Zn11Ca (I4_1/amd, tetragonal), neutral point defect Vac_Zn (site 1 of 3), 24-atom cell by HSEsol -> density of states within about 0.4 eV of the Fermi energy 0.194 states/eV per atom
Ir3NbSi2 (P4/mmm, tetragonal) by r²SCAN -> density of states within about 0.4 eV of the Fermi energy 0.530 states/eV per atom